{"formula": "4H-silicon carbide", "case": "Mn(Si) center, 4H polytype, quasi-cubic (k) Si site, charge +1, 2 unpaired electrons, no free-carrier scattering, 1e20 defects/cm³", "xc": "r2SCAN + T-matrix and Boltzmann transport", "remark": "this method missed its lab check on dopants that give free carriers; leaves out scattering by the defect's spin or reorientation", "mean phonon-defect scattering rate from the mass change alone (2 THz) [ns⁻¹]": 0.070, "mean phonon-defect scattering rate from the mass change alone (3 THz) [ns⁻¹]": 0.41, "mean phonon-defect scattering rate from the mass change alone (4 THz) [ns⁻¹]": 1.6, "mean phonon-defect scattering rate from the mass change alone (6 THz) [ns⁻¹]": 18, "mean phonon-defect scattering rate from the mass change alone (8 THz) [ns⁻¹]": 100, "mean phonon-defect scattering rate from the mass change alone (12 THz) [ns⁻¹]": 42}